First-principles data

r2SCAN + Landauer transport gives the Σ97 (978)[11-2] symmetric tilt grain boundary in bcc Mo (remark: this method missed its lab check; may not be converged) an area-specific resistance of 0.781 fΩ m², an electron reflection coefficient R (mean) of 48.6 % and a G/A (Landauer) of 0.6214 ×10¹⁵ S/m².
transition-state theory on PBE0-D3(BJ) with Lindemann falloff gives the gas-phase reaction CH3C(CH2)OH → CH2CCH2 + H2O (remark: the same calculation in ωB97M-V missed its lab check on main-group rates) a log10(k$_{uni}$/s⁻¹) at 300 °C, 100 Pa N$_{2}$ buffer gas of -16.1.
r2SCAN-D4//ωB97X-D3(BJ) predicts that dissociative electron capture by gaseous C$_{2}$F$_{3}$Cl to give CF$_{2}$CCl + F⁻ (parent molecule: chlorotrifluoroethylene) (remark: not checked against measurements) has a thermochemical threshold E$_{th}$(0 K) of 1.62 eV.
PBE0-D3(BJ) predicts that the gas-phase reaction Al(hmds)3 → Al(hmds)2 + hmds (hmds: bis(trimethylsilyl)amido) has a reactant Al-N distance to the leaving group of 1.808 Å, a total Wiberg-Mayer bond index to the leaving ligand of 0.80, a reciprocal of the compliance constant of the bond that breaks of 309 N/m, a Bader fragment charge of the leaving ligand before dissociation of -0.82 e and an electronic dissociation energy to frozen fragments of 503 kJ/mol.
LAK on r2SCAN geometries gives an O atom (bonded to 2 In and 2 Zn; to 3 In and 1 Zn without the defect; 2.17 Å from the defect) at an O vacancy holding one H (charge -1; as H on metal; the missing O was bonded to 3 In and 1 Zn; nearest metals In at 1.7 Å, Zn at 2.0 Å, Zn at 2.2 Å, Zn at 2.7 Å and Zn at 3.0 Å) in indium zinc oxide (amorphous, 1 In per 3 Zn) (remark: such values missed their lab check; a learned potential made the glass; it may ionize in a larger cell; metals trap two of the electrons, and in HSE06 such forms are almost never as stable as charge +1) a ¹⁷O quadrupole coupling C_Q (eQV_zz/h) of 3.77 MHz.
rev-vdW-DF2 gives adsorbed RhF$_{2}$ on Rh(111) a shortest Rh(adsorbate)–Rh(surface) bond length of 2.48 Å, a shortest adsorbate-to-substrate F–Rh bond distance of 2.14 Å and a longest intra-adsorbate Rh-F bond length of 2.00 Å.
r2SCAN gives GaN (hexagonal, P63mc) with 2.78% Te occupancy on the N site (1.2×10²¹ cm⁻³) (neutral dopants in a periodic supercell, undoped r2SCAN lattice parameters, without SOC) (remark: not checked against measurements) a calculated host bandgap before doping of 2.327 eV.
r2SCAN+rVV10 predicts that a free-standing (101) slab of polar orthorhombic (Pca21) Hf$_{0.5}$Zr$_{0.5}$O$_{2}$ with 8 cation layers (polarization along the c axis, alternating Hf/Zr layers, coverage of 3 H$_{2}$O per 37 Å² on each surface) (remark: this method missed its lab check; includes the effect of the field from its faces' net charge; it may have no barrier to the lower form; only metastable) has a reaction energy per H$_{2}$O taken up by the bare film (negative if exothermic) of -1.609 eV.